kesterite Cu2ZnSnSe4 (I-4), holes; r2SCAN+SOC (remark: The undoped crystal's own electrons and holes change the coefficient by 10 μV/K or more up to 10¹⁹ per cm³ at 300 K, up to 10²⁰ at 600 K and up to 10²⁰ at 900 K, and the second set's often at heavier doping and lower temperature too. Those values, of which some even have their sign reversed, hang on the gap, and on giving electrons and holes the same relaxation time. r2SCAN usually makes a gap too narrow. HSE06 gives these bands a gap of 0.75 eV); largest ratio of power factor to scattering time at 300 K with a thermopower of at least 100 μV/K in magnitude 13 ×10¹⁰ W/(m K² s)
langasite-type La3Ga5HfO14; r2SCAN (remark: without LO-TO splitting); highest Γ-point phonon frequency 754 1/cm